Simulation summary

- bond scission in SiF2* yielding SiF* + F* on hexagonal MoSi2(10-11) terminated by Si atoms: rev-vdW-DF2 (remark: this method missed its lab check) activation barrier from the adsorbed reactant 0.31 eV, energy of the transition state relative to the gas-phase reactant -1.83 eV
- the reaction W(Cp)* → W(cyclo[CCHCHCHCH])* + H* on W(110): r²SCAN+rVV10//rev-vdW-DF2 (remark: the same calculation in rev-vdW-DF2 missed its lab check) activation barrier from the adsorbed reactant 0.68 eV
- decomposition of the MoH adsorbate to Mo and H adatoms on silicon-terminated Mo5Si3(110): rev-vdW-DF2 (remark: this method missed its lab check; the saddle has no imaginary mode on a rigid slab; DFT didn't follow the whole path; the top lies below the separated reactants or products) activation barrier from the adsorbed reactant 0.02 eV
- elementary step BBB* + * → B2* + B* on Rh(211): r²SCAN+rVV10//rev-vdW-DF2 (remark: the same calculation in rev-vdW-DF2 missed its lab check; the surface itself rearranges; the saddle has no imaginary mode on a rigid slab; the slab's lower magnetic state isn't used) activation barrier from the adsorbed reactant 0.21 eV
- the reaction CH2C(C)CH2* → CH2C(C)CH* + H* on Al-terminated RuAl(100) precovered with 1.9 tmm per nm², 1.07 nm² cell, tmm: trimethylenemethane: RPBE//rev-vdW-DF2 activation barrier from the adsorbed reactant 1.91 eV, reverse activation barrier from the separately adsorbed products 0.45 eV, energy of the transition state less that on the clean surface, both relative to the gas 0.22 eV
- dissociation of adsorbed SiCl3F into adsorbed SiCl3 and an adsorbed F atom on Ni-terminated δ-Ni2Si(100) (axes b < a < c): RPBE//rev-vdW-DF2 (remark: only an estimate, as no saddle converged; the reactant is unbound in this method, so this means little) activation barrier from the adsorbed reactant 1.00 eV
- N(CH3)2* + SiH3* formation from SiH3N(CH3)2* on the (210) plane of TiSi with a terminating Si layer (unit cell edges b < c < a): rev-vdW-DF2 (remark: this method missed its lab check) activation barrier from the adsorbed reactant 0.58 eV, energy of the transition state relative to the gas-phase reactant -1.07 eV
- dissociation of adsorbed Al(CH3CH(CH2)CH3)F into adsorbed Al(CH3CH(CH2)CH3) and adsorbed F on the Al-terminated Al3Ti(110) surface: RPBE//rev-vdW-DF2 activation barrier from the adsorbed reactant 0.52 eV
- surface dissociation step N2(ad) → 2 N(ad) on molybdenum(110): rev-vdW-DF2 (remark: this method missed its lab check) activation barrier from the adsorbed reactant 0.62 eV, energy of the transition state relative to the gas-phase reactant -0.99 eV
- elementary step AlHI* + * → AlH* + I* on Cu(111): r²SCAN+rVV10//rev-vdW-DF2 (remark: the same calculation in rev-vdW-DF2 missed its lab check; an adsorbate has partly split) activation barrier from the adsorbed reactant 0.05 eV
- the reaction HCO* → CO* + H* on Ir(211): rev-vdW-DF2 (remark: this method missed its lab check; the saddle is mainly another motion than the bond's breaking) activation barrier from the adsorbed reactant 0.52 eV
- SiCl3N(CH3)2* dissociation to SiCl2N(CH3)2* + Cl* over the Ru/Si-terminated CsCl-type RuSi(110) slab: rev-vdW-DF2 (remark: this method missed its lab check) activation barrier from the adsorbed reactant 0.81 eV, energy of the transition state relative to the gas-phase reactant 0.07 eV